Computed values

According to B3LYP-D4/C-PCM, the first intermediate in the aqueous oxidation of the Si-Ge bond of SiH2(OH)-GeH3 (a cluster model of SiGe) by H2O2 with F⁻ (3 further explicit waters, etchant at 1 mol/L, its parts already together, multistep oxidation; at this point: adduct) has a Si–Ge(leaving group) distance of 2.413 Å.

At the B3LYP-D4/C-PCM level, aqueous SiH2-Ge on an edge of a ten-atom cage cut from silicon and capped with H, as on a (100) face, with Si elsewhere (before any attack on the bond shown by the dash) shows a Si–Ge(leaving group) distance of 2.395 Å.

According to B3LYP-D4/C-PCM, the first transition state in the aqueous cleavage of the Si-Ge bond of SiF3-Ge(GeH3)3 (a cluster model of SiGe) by water (3 further explicit waters, in pure water, associative path; at this point: Si-O forms and H transfer) has a Si–Ge(leaving group) distance of 2.386 Å, an imaginary frequency magnitude of 204 1/cm, a forming Si–O bond distance of 2.259 Å and an angle between the forming bond and the leaving-group bond of 177 °.

At the B3LYP-D4/C-PCM level, the intermediate in the aqueous oxidation of the Si-Ge bond of SiH(GeH3)(OH)-GeH3 (a cluster model of SiGe) by H2O2 with F⁻ (3 further explicit waters, etchant at 1 mol/L, its parts already together, multistep oxidation; at this point: adduct) shows a Si–Ge(leaving group) distance of 2.405 Å.